We ran DFT (r2SCAN) on ThFeP (I4_1md) and found that its calculated band gap is 0.00 eV.
When ScSiSe3 (R-3) is calculated with r2SCAN+rVV10, the volume per atom is 24.3 Å³/atom.
When Ta4W3BH (Amm2) is calculated with hybrid DFT (HSE06), the calculated band gap is 0.00 eV.
We ran HSE06+D3 on bismuth selenide iodide (BiSeI) (Pnma) and found that its magnetization M is 0.00 μ_B/atom.
When 2H-YCuO2 (P63/mmc) is calculated with DFT (r2SCAN), the r2SCAN high-frequency relative permittivity is 4.64.
When Rb2Ba2Te3 (I213) is calculated with an optimally tuned hybrid (PBE-based), the optimally tuned α_SR is 40.8 % and the position variance ⟨r²⟩ − ⟨r⟩² of the tuning Wannier function is 3.26 Å².
We ran r2SCAN+U on rhombohedral HgMnO3 and found that its volumetric mass density is 9.38 g/cm^3 and its formation energy ΔE_cp relative to the most competing phases is 134 meV atom⁻¹.
We ran DFT (PBE) on orthorhombic thallous bromide and found that its calculated band gap is 2.28 eV. When TlBr (Pm-3m) is measured, the band gap is 2.8 eV.
When spinel MnV2O4 is calculated with DFT (r2SCAN), the E_form is -2.47 eV per atom.
We ran r2SCAN+U on K2Cr3F9 (P1) and found that its site magnetic moment (max.) is 3.04 μ_B and its magnetization is 0.64 T.
We ran DFT (r2SCAN) on Sm4Fe3PdO12 (P2_1/c) and found that its maximum altermagnetic spin splitting is 0.37 eV and its avg. altermagnetic splitting ΔE_avg is 0.119 eV.
We ran DFT (PBE) on Y3Rh (Pnma) and found that its volume per atom is 27.2 Å³/atom.
When LaSeS (C2/m) is calculated with DFT (r2SCAN), the E_form is -2.08 eV per atom.
When LaCrOSe (P4/nmm) is calculated with DFT (r2SCAN), the volumetric mass density is 6.23 g/cm^3, the formation energy ΔE_cp relative to the most competing phases is 68 meV atom⁻¹ and the crystal binding energy relative to isolated atoms is 5.45 eV per atom.
When AlCr5S8 (F-43m) is calculated with DFT (r2SCAN), the site magnetic moment (max.) is 3.40 μ_B, the magnetization is 0.78 T and the energetic preference for ferromagnetism over the lowest-lying alternative ordering is 56 meV per magnetic atom.
We ran DFT (r2SCAN) on LaEuO3 (Pnma) and found that its E_form is -3.36 eV per atom.